Computed values

- ordered ZnS0.6Te0.4 (C2), (100) surface plane, 13.4 Å thick: PBEsol ionization potential (IP) 5.45 eV